Simulation summary

Compound	System	Theory	Remark	Result
neutral Al atom interacting with a neutral K atom in vacuum	ΔE = E_pair − ΣE_atom, lowest electronic state identified	scalar-relativistic r²SCAN	not checked against measurements	V(r = 0.4 Å) 1164.2 eV; V(r = 0.45 Å) 844.1 eV; V(r = 0.5 Å) 624.1 eV; V(r = 0.6 Å) 365.9 eV; V(r = 0.7 Å) 233.5 eV; V(r = 0.8 Å) 159.5 eV
an isolated pair of neutral Ar and Bi atoms	lowest electronic state found, relative to the separate atoms	scalar-relativistic Hartree-Fock	not checked against measurements	V(r = 0.7 Å) 736.0 eV; V(r = 0.8 Å) 455.5 eV; V(r = 0.9 Å) 294.6 eV
neutral Y atom interacting with a neutral W atom in vacuum	ΔE = E_pair − ΣE_atom, lowest electronic state identified	scalar-relativistic LDA	not checked against measurements	V(r = 0.8 Å) 588.0 eV; V(r = 0.9 Å) 356.7 eV; V(r = 1 Å) 218.1 eV
neutral Cu atom interacting with a neutral Ga atom in vacuum	ΔE = E_pair − ΣE_atom, lowest electronic state identified	scalar-relativistic MP2	not checked against measurements; less sure, as one determinant describes the pair poorly	V(r = 0.7 Å) 453.8 eV; V(r = 0.9 Å) 164.0 eV; V(r = 1 Å) 97.73 eV